Computed values

Calculations on Rb$_{2}$ThIrO$_{6}$ [Fm-3m] with r2SCAN yield a formation enthalpy of -2.1 eV/atom.

With r2SCAN, we obtain for V3MnC2 [Pc] a ρ of 6.00 g cm⁻³, an E$_{compound}$ − E$_{competing}$ phases of 115 meV per atom, an atomization energy per atom of 5.83 eV/atom and a density of states at the Fermi energy of 0.48 per eV per atom.